formula & functional & remark & interface dipole [eV] \\
\hline
P-62m TaN(11-20) on P212121 As2O5(100) & r2SCAN+rVV10 & - & -0.92 \\
PdSe$_2$/PtSSe bilayer & r2SCAN+rVV10 & - & 0.00 \\
Fd$\bar{3}$m Si (110) with an I$\bar{4}$2d CuGaS$_2$ (110) overlayer & r2SCAN+rVV10 & - & -0.14 \\
R$\bar{3}$m RbHoS$_2$ (11$\bar{2}$0) with an I4/mmm Bi$_2$O$_2$Te (101) overlayer & r2SCAN+rVV10 & - & -0.35 \\
Cc BiScO$_3$ (010) with an Im$\bar{3}$m Mo (100) overlayer & r2SCAN+rVV10 & - & -0.28 \\
Fd$\bar{3}$m Gd$_2$Ti$_2$O$_7$ (110) with a Fd$\bar{3}$m Bi$_2$Sn$_2$O$_7$ (110) overlayer & r2SCAN+rVV10 & - & 0.42 \\
P3$_2$21 SiO$_2$ (01$\bar{1}$1) with an I4/mmm MoSi$_2$ (001) overlayer & r2SCAN+rVV10 & - & -0.04 \\
Pnma PrScO$_3$ (101) with an I4$_1$/amd BaCu$_2$O$_2$ (001) overlayer & r2SCAN+rVV10 & - & 0.28 \\
Cc BiScO$_3$ (010) with an I4/mmm Pt$_2$Si (100) overlayer & r2SCAN+rVV10 & - & 1.21 \\
P$\bar{4}$m2 AlGaAs$_2$ (001) [zincblende (100)] with a P6$_3$mc MoN (10$\bar{1}$0) overlayer & r2SCAN+rVV10 & - & 0.36 \\
I$\bar{4}$2d ZnSnP$_2$ (100) with a P$\bar{4}$m2 InGaP$_2$ (001) [zincblende (100)] overlayer, fit 2 & r2SCAN+rVV10 & - & 0.59 \\
P4mm BaTiO$_3$ (110) with a Pm$\bar{3}$n V$_3$Sb (110) overlayer & r2SCAN+rVV10 & - & -0.08 \\
GeH/HfSe$_2$ bilayer & r2SCAN+rVV10 & unreliable, as it has next to no gap & -0.047 \\
ZrNI/Bi$_2$Te$_2$Se bilayer & r2SCAN+rVV10 & - & -0.078 \\
P6$_3$/mmc MoSe$_2$ (0001) with an Amm2 BaTiO$_3$ (100) overlayer & r2SCAN+rVV10 & - & 0.34 \\
P4/nmm BaZrN2(001) on F-43m BP(100) & r2SCAN+rVV10 & - & -3.17 \\